Simulation summary

According to PET-OMat-S (machine-learned potential), tetragonal Nb2Ru3 (I4/mmm) has a V/N of 16.0 Å3/atom.
At the vdW-DF-C09 level, triclinic InHSe (P-1) shows a V/N of 24.7 Å3/atom.
At the MACE-MPA-0 (machine-learned potential) level, orthorhombic HfV5 (Cmmm) shows a V/N of 14.9 Å3/atom.
According to DFT (r2SCAN), tetragonal Al4CN2S (I-42m) has a V/N of 12.6 Å3/atom.